{"formula": "rutile TiO2/HfO2 (001) superlattice", "case": "sublayers of 2 and 1 cation planes, stress-free P21/c structure, axes as in undistorted rutile, ordered a ≤ b", "xc": "PBEsol on r2SCAN+rVV10 geometries", "remark": "this method missed its lab check; the rutile cell can't hold a distortion that may lower it; functionals give different space groups", "a-axis high-frequency permittivity ε∞": 6.31, "relative permittivity at optical frequencies for E ∥ b": 6.36, "optical permittivity ε∞ along c": 7.26}